Computed values

We ran DD-PBE0 on HSE06 geometries on the complex formed by a nitrogen-on-oxygen substitution and a vacancy on the indium sublattice in InGaZnO<sub>4</sub> [P2/m] (Ga and Zn ordered in rows, charge +1, spin 1/2, on the In site with 6 O at a mean 2.19 Å and the O site with 1 Ga and 3 In at a mean 2.15 Å, about C1 symmetry, nucleus: Zn with 4 O at 1.93 to 2.16 Å, 3.84 Å from the atom with the most spin) (remark: the isotropic part lacks core polarization) and found that its isotropic hyperfine coupling constant of ⁶⁷Zn is 1.73 MHz and its axial hyperfine parameter b(⁶⁷Zn) (where A∥ = a + 2b) is 0.25 MHz.
When a rhodium-on-zinc substitution in wurtzite ZnO [P6<sub>3</sub>mc] (charge +2, spin 1/2, about Cs symmetry, nucleus: Zn with 4 O at 1.94 to 2.06 Å, 3.42 Å from the atom with the most spin, mean of 2 alike) is calculated with HSE06 (remark: the isotropic part lacks core polarization), the isotropic hyperfine coupling constant of ⁶⁷Zn is 2.79 MHz and the axial hyperfine parameter b(⁶⁷Zn) (where A∥ = a + 2b) is 0.70 MHz.